Computed values

Task: estimate the rev-vdW-DF2 result for the band of the wag of CH2 bonded to C and N (2 modes per cell) at the reacting site after the step O-H* + SiMe3(NC4H8) → O-SiMe2(NC4H8)* + CH4 on hydroxylated (101) face of α-cristobalite SiO2 with 4.9 OH nm⁻² present as single silanols (in-plane cell area of 1.6 nm²) (remark: not checked against measurements; the product may have lower forms).
Answer: IR intensity per cell with the field normal to the surface 5.0 km/mol